Computed values

[DFT-PBEsol] NiAgPd₂Al₂ in No. 156: volume per atom = 13.9 Å3/atom
[r²SCAN+rVV10] MoTaS₄ in No. 187, ε_[0001] = -1.5%, uniaxial: average Poisson strain = 0.039 %